Simulation summary

Compound  Symmetry  Theory  Result
orthorhombic N₂O₇Ti  Imm2, no. 44  r2SCAN+U+rVV10  calculated direct gap E_g^dir 3.10 eV
LiHfGeTaO6  R3m  DFT (r2SCAN)  calculated direct gap E_g^dir 3.66 eV
monoclinic ordered Hg₀.₇₅Zn₀.₂₅F  P2₁/c, no. 14  hybrid DFT (HSE06)  calculated direct gap E_g^dir 2.26 eV
tetragonal silver zinc gallium oxide (AgZn₂GaO₄)  I4̄2m, no. 121  hybrid DFT (HSE06)  calculated direct gap E_g^dir 1.91 eV; calculated fundamental gap including spin–orbit effects 1.59 eV
orthorhombic ordered Ge₀.₇₅Si₀.₂₅Te  Pmn2₁, no. 31  hybrid DFT (HSE06)  calculated direct gap E_g^dir 0.50 eV; calculated fundamental gap including spin–orbit effects 0.39 eV
orthorhombic CsH₅S₂Se  Pmc2₁, no. 26  hybrid DFT (HSE06)  calculated direct gap E_g^dir 4.10 eV; calculated fundamental gap including spin–orbit effects 4.01 eV; crystal density 2.37 g/cm^3; energy relative to the most stable decomposition products 3 meV per atom
triclinic As₁₇H₁₇S₂₃  P1, no. 1  hybrid DFT (HSE06)  calculated direct gap E_g^dir 2.77 eV
Tl2CuAsO4  P21  hybrid DFT (HSE06)  calculated direct gap E_g^dir 3.27 eV